According to DFT-r2SCAN, ScTa2Pt9 (P4/mmm) has a bulk modulus K of 257 GPa.
According to DFT-r2SCAN, ordered Sc2Mg0.5Zn0.5Ga (R-3m) has a bulk modulus K of 76 GPa.
According to DFT-r2SCAN, Sc12Ni6In (Im-3) has a bulk modulus K of 81 GPa.
At the DFT-r2SCAN level, Ca3C3S (Cm) shows a bulk modulus K of 59 GPa.